First-principles data

When the (110) surface of Pd4Cu [I4/mmm] (3.9 Å film) is calculated with MEAM (force field), the surface energy is 1.67 J/m2.
When CsRhS₂ [#12] is calculated with HSE, the mh* (harmonic average over directions) is 0.943 mₑ.
We ran HISS+SOC on KSn2Se4 [P1] and found that its computed largest energy gap near the Fermi level is 2.305 eV and its computed HOMO-LUMO energy gap ΔEHL is 2.305 eV.
We ran r²SCAN on Mg₂AgGaSe₄ [#121] and found that its ΔHf is -1.00 eV/atom.